{"compound": "GaAl3P4", "space_group": "P-43m", "system": "interstitial As, an ordered alloy", "method": "DD-RSH-CAM", "d_min(As–P), q = +1 [Å]": 2.32, "d_min(As–P), q = -1 [Å]": 2.31}